First-principles data

When Cl substituting for Se (site 1 of 9) in Hf3Zr2SSe9 (P3m1) (1 in 36) is calculated with HSE06+D3(BJ), the calculated maximum gap around the Fermi energy is 0.738 eV and the calculated highest occupied to lowest unoccupied eigenvalue gap is 0.000 eV.

When the (010) orthorhombic Na<sub>3</sub>Sr<sub>2</sub>CaSb<sub>2</sub>Bi surface (#38) (slab thickness = 13.9 Å) is calculated with vdW-DF2 (remark: doubtful: it includes the strain energy of another functional's geometry), the γ<sub>surf</sub> is 0.61 J m⁻².

When the (010) monoclinic Sr<sub>2</sub>ScSbO<sub>6</sub> surface (slab thickness = 8.5 Å) is calculated with r²SCAN+rVV10, the electron affinity (EA) is 3.64 eV.

We ran HSE12 on tetragonal SrHfO<sub>3</sub> (#140) and found that its calculated maximum gap around the Fermi energy is 6.209 eV and its calculated highest occupied to lowest unoccupied eigenvalue gap is 6.209 eV. In experiments on SrHfO3 (cubic perovskite, Pm-3m), the band gap is 6.1 eV.

We ran MS1 on tetragonal Ba<sub>8</sub>AgAs<sub>5</sub> (#82) (remark: doubtful: it includes the strain energy of another functional's geometry) and found that its formation energy is -1.11 eV/atom.

We ran DFT (r2SCAN) on the (110) antifluorite Mg<sub>2</sub>C surface (slab thickness = 7.7 Å) and found that its E<sub>vac</sub> − E<sub>VBM</sub> is 4.00 eV.

We ran DFT (LDA) on monoclinic Ti<sub>3</sub>Rh<sub>6</sub>FeCo<sub>2</sub> (#12) (remark: not the ground state) and found that its net magnetization is 0.18 Bohr magnetons per atom.

We ran hybrid DFT (HSE06) on the (110) cubic SrGeF<sub>6</sub> surface (#225) (slab thickness = 8.9 Å) and found that its calculated energy band gap is 6.74 eV.

When a sheet of TiSn2Pt2Se10 (C2/m) (2 layers) is calculated with HISS, the electron affinity (EA) is 5.32 eV.

We ran DD-RSH-CAM on H4Hg2N2BrCl (Pmm2) and found that its calculated energy band gap is 4.58 eV.

When the (11-20) trigonal K<sub>2</sub>Hg<sub>2</sub>AsSb surface (#156) (slab thickness = 4.7 Å) is calculated with DFT (r2SCAN), the calculated direct band gap is 1.233 eV.

We ran DFT (r2SCAN) on the (110) tetragonal Ca<sub>2</sub>YAg surface (#99) (slab thickness = 12.9 Å) (remark: doubtful) and found that its DOS near E<sub>F</sub> (about ±0.2 eV) is 0.997 states/eV per atom.

When the (110) monoclinic AuSbTe surface (#15) (slab thickness = 12.6 Å) is calculated with DFT-PBEsol (remark: doubtful: the gap is so narrow that the bands may be crossed or inverted), the calculated energy band gap is 0.14 eV.

When the (10-11) surface of BaCu4P2 (R-3m) (6.9 Å film) is calculated with DFT (r2SCAN) (remark: doubtful: the cells may differ in a second way, such as a distortion that only some of them made, so their differences needn't come from the stated change), the γ<sub>surf</sub> is 0.81 J m⁻².

When Au3Te6Br2Cl (P1) is calculated with DFT (LDA) (remark: doubtful: it includes the strain energy of another functional's geometry), the energy of mixing ΔE<sub>mix</sub> (reference states: AuTe<sub>2</sub>Cl and AuTe<sub>2</sub>Br, both in space group Cm) is 2.597 meV per atom.

When tetragonal Ba<sub>3</sub>MgAg<sub>2</sub> (#123) is calculated with MS-PBEl, the DOS near E<sub>F</sub> (about ±0.4 eV) is 0.880 states/eV per atom.

When a neutral Ge self-interstitial in monoclinic Sn<sub>3</sub>Ge<sub>3</sub>Si<sub>4</sub> (#8) (supercell size: 30 atoms) is calculated with DFT (r2SCAN), the calculated highest occupied to lowest unoccupied eigenvalue gap is 0.110 eV.

We ran MVS on MnAl6 (Cmcm) and found that its DOS near E<sub>F</sub> (about ±0.4 eV) is 0.258 states/eV per atom.

We ran DFT (r2SCAN) on the (001) surface of In2BiTe (Cmcm) (9.2 Å film) and found that its γ<sub>surf</sub> is 0.27 J m⁻².

We ran hybrid DFT (HSE06) on monoclinic CdBe<sub>2</sub>SeS<sub>2</sub> (#9) and found that its volumetric mass density is 4.148 g/cm³, its mean nearest-neighbor separation is 2.205 Å, its lattice parameter a is 6.468 Å, its cell length b is 11.28 Å, its cell length c is 6.307 Å and its conventional unit cell angle β is 107.9 degrees.

We ran rev-vdW-DF2 on monoclinic ZrSnS<sub>3</sub>Se (#8) and found that its DOS near E<sub>F</sub> (about ±0.2 eV) is 0.178 states/eV per atom.

When a neutral Ca-on-Zn antisite defect in orthorhombic Ca<sub>2</sub>Ni<sub>2</sub>Zn (#71) (supercell size: 40 atoms) is calculated with rev-vdW-DF2, the DOS near E<sub>F</sub> (about ±0.4 eV) is 0.523 states/eV per atom.

We ran DFT-PBEsol on a slab cut parallel to the (001) plane of La<sub>4</sub>GeSb (about 9 Å thick, orientation given in the ordered crystal's axes, with arsenic in place of the outermost antimony) and found that its DOS near E<sub>F</sub> (about ±0.2 eV) is 1.612 states/eV per atom.

When a neutral Y-on-In antisite defect in tetragonal YScInAl (#99) (32-site supercell, all Δμ = 0 relative to the elemental phases) is calculated with PET-MAD-S 1.6 (machine-learned potential), the energy of formation is 1.23 eV.

We ran HSE03 on the (110) tetragonal InSn<sub>3</sub>Se<sub>4</sub> surface (#123) (slab thickness = 5.9 Å) (remark: doubtful) and found that its vacuum work function is 4.20 eV.

When the (001) monoclinic Zr<sub>4</sub>N<sub>5</sub> surface (#12) (slab thickness = 13.6 Å) is calculated with DFT (r2SCAN), the vacuum work function is 3.35 eV.

We ran PET-OMat-S (machine-learned potential) on tetragonal CrRh<sub>2</sub> (#141) and found that its lowest q = 0 optical phonon frequency ν<sub>opt</sub> (minus sign if imaginary) is 89.77 cm^-1.

When N on the S site in monoclinic HfTiS<sub>2</sub>Se<sub>2</sub> (#12) (sublattice concentration 1/12) is calculated with rVV10, the ΔE<sub>sub</sub> is 0.99 eV.

We ran DFT (r2SCAN) on rhombohedral Ba<sub>3</sub>SeF<sub>3</sub> (#148) and found that its lattice parameter a is 7.767 Å and its cell length c is 22.41 Å.

When the (001) delta-NbNi<sub>3</sub> surface (slab thickness = 4.5 Å) is calculated with mTASK (remark: doubtful: the run may have ended in a false, metastable or unconverged electronic or spin state), the vacuum work function is 3.62 eV.

When the (010) monoclinic Bi<sub>3</sub>AsSe<sub>3</sub> surface (#11) (slab thickness = 8.4 Å) is calculated with DFT (LDA), the electron affinity (EA) is 4.36 eV.

We ran DFT (r2SCAN) on a neutral missing S atom in trigonal La<sub>3</sub>SeS<sub>2</sub> (#164) (supercell size: 24 atoms) and found that its average displacement of first-nearest-neighbor atoms away from the defect site is 0.044 Å and its maximum displacement of a host atom from its unrelaxed position is 0.048 Å.